[HSE] Hf2RuCu (space group Fm-3m), -1.6% uniaxial strain along [110]: mean density of states in a window of roughly ±0.2 eV centred on EF = 0.490 states/eV per atom, average band velocity magnitude at EF = 4.186 10⁵ m/s, E(ε) − E(0) = 2.414 meV per atom, σ (uniaxial, tension positive) = -2.591 GPa
[HSE] AgZn2 (space group P-3m1) (remark: without LO-TO splitting): maximum zone-center phonon frequency (no LO-TO splitting) = 169 cm-1
[MS2] NbReSeTe3 (space group P3m1) (remark: doubtful: it includes the strain energy of another functional's geometry): formation energy from the elements = -0.29 eV per atom
[SevenNet-l3i5 (machine-learned potential)] Co2CdGe2 (space group P-3m1): elastic stiffness coefficient c44 = 25.60 GPa, Poisson's ratio from the Hill-averaged bulk and shear moduli = 0.363, longitudinal acoustic velocity (polycrystalline average) = 4.575 km s⁻¹, speed of sound (shear waves, polycrystal) = 2.121 km s⁻¹, elastic-constant Debye temperature TD = 286.6 K
[r²SCAN] Fe3Si (space group Fm-3m), -2.4% uniaxial strain along [001]: min. optical phonon freq. at Γ (imag. as negative) = 235.5 cm-1
[PET-MAD-S 1.6 (machine-learned potential)] Sn3Se4 (space group Pbam) (remark: doubtful: it relaxed to a cell whose proportions differ from the given one's by over 8%): K0 = 22 GPa
[SevenNet-l3i5+D3(BJ) (machine-learned potential)] LiNaCl2 (space group I-42d) (remark: without LO-TO splitting): maximum zone-center phonon frequency (no LO-TO splitting) = 382 cm-1
[GGA-PBEsol] HfZr3Cu2 (space group P4mm): min. optical phonon freq. at Γ (imag. as negative) = 71.94 cm-1, e-ph resistivity at room temperature (I ∥ ab) = 28.05 micro-ohm cm, ρc (phonon-limited, 300 K) = 37.24 micro-ohm cm, electron-phonon coupling strength λ = 0.402, 300 K electron mean free path = 6.079 nm
[DFT-LDA] Ba2SeF2 (space group I4/mmm): elastic stiffness coefficient c33 = 89.62 GPa, elastic stiffness coefficient c44 = 18.71 GPa, Poisson's ratio from the Hill-averaged bulk and shear moduli = 0.306, longitudinal acoustic velocity (polycrystalline average) = 3.900 km s⁻¹, speed of sound (shear waves, polycrystal) = 2.062 km s⁻¹, elastic-constant Debye temperature TD = 241.4 K
[DFT-LDA] KRbAg2O4 (space group Amm2): average volume per atom = 18.3 Å^3/atom
[r²SCAN] Ir3Ga (space group P4/mmm): calculated density = 18.97 g cm⁻³, average nearest-neighbor distance = 2.689 Å, lattice constant a = 2.755 Å, cell length c = 7.456 Å, average of the 12 shortest interatomic distances from the Ga site = 2.707 Å
[HSE] Sn3Ge2C (space group I-4m2), +2% uniaxial strain along [001]: calculated band gap Eg = 0.00 eV
[GGA-PBEsol] ScAl2N3 (space group I-4m2), -1.5% uniaxial strain along [100]: calculated band gap Eg = 2.30 eV
[HSE] reidite-type HfSiO4: calculated Eg^dir = 6.886 eV
[GGA-PBEsol] Y4Se3S3 (space group Pmc21): speed of sound (shear waves, polycrystal) = 2.658 km s⁻¹, elastic-constant Debye temperature TD = 313.6 K
[PET-OMAD-S (machine-learned potential)] BaCaAu2P2 (space group P-3m1): min. optical phonon freq. at Γ (imag. as negative) = 57.73 cm-1
[TM] NbV5 (space group P-3m1): average volume per atom = 14.1 Å^3/atom
[vdW-DF3-opt2] InAuSn (space group I4/mmm): average volume per atom = 23.3 Å^3/atom
[DFT-LDA] Zr2Cd (space group I4/mmm) (remark: without LO-TO splitting): maximum zone-center phonon frequency (no LO-TO splitting) = 187 cm-1
[PET-OMAD-S (machine-learned potential)] BaAs2Bi (space group C2/m): Voigt–Reuss–Hill shear modulus = 13.86 GPa, Hill-averaged Young's modulus = 35.92 GPa, Poisson's ratio from the Hill-averaged bulk and shear moduli = 0.295, longitudinal acoustic velocity (polycrystalline average) = 2.659 km s⁻¹, speed of sound (shear waves, polycrystal) = 1.433 km s⁻¹, elastic-constant Debye temperature TD = 152.4 K
[r2SCANh] B4NP2As (space group Pm): average volume per atom = 10.5 Å^3/atom
[GGA-PBEsol] Hf2ZrPtS8 (space group C2/m): K0 = 43 GPa
[GGA-PBEsol] BaVNiP2 (space group I-4m2): min. optical phonon freq. at Γ (imag. as negative) = 91.43 cm-1
[HISS+SOC] Pt3Al (space group Pm-3m), +1.6% biaxial strain in the (110) plane: calculated band gap Eg = 0.00 eV
[r²SCAN] Nb3W (space group Pm-3n), +2.25% shear strain between [001] and [110]: mean density of states in a window of roughly ±0.2 eV centred on EF = 1.167 states/eV per atom, E(ε) − E(0) = -0.533 meV per atom, shear stress σs = -0.179 GPa
[r²SCAN] LaSrMg4 (space group F-43m): calculated density = 3.013 g cm⁻³, average nearest-neighbor distance = 3.319 Å, lattice constant a = 8.937 Å, average of the 16 shortest interatomic distances from the La site = 3.744 Å
[HSE] VAu3 (space group I4/mmm) (remark: not the ground state): formation energy from the elements = -0.18 eV per atom
[BLYP] TiAgF6 (space group P-1): largest atomic spin magnetic moment = 0.602 μ_B
[GGA-PBEsol] HfSnO4 (space group I41/amd): average volume per atom = 12.9 Å^3/atom
[M06-SX] Li2CdSnBr6 (space group R3): calculated Eg^dir = 3.809 eV
[r2SCAN0] CdI2-type HfSe2, at 1 GPa: calculated band gap Eg = 1.89 eV; vs measured: HfSe2 (P-3m1): band gap = 1.13 eV (n-type)
[r2SCAN+D3(BJ)-ATM] Th2NAsO (space group P3m1), +1% biaxial strain in the (0001) plane: average volume per atom = 20.0 Å^3/atom